Calculated properties

With r²SCAN, we obtain for MgAmSi2O6 in C2/c an energy above hull of 28 meV/atom, a cohesive energy of 6.09 eV/atom, a density of 5.96 g/cm³ and a formation energy with spin-orbit coupling of -3.025 eV/atom.
With r²SCAN, we obtain for Cu4Mo5O17 in P-1 an elastic constant (C24) of 4.3 GPa, an elastic constant (C25) of 1.6 GPa, an elastic constant (C26) of -4.1 GPa, an elastic constant (C34) of -6.0 GPa, an elastic constant (C35) of 5.6 GPa and an elastic constant (C36) of -11.1 GPa.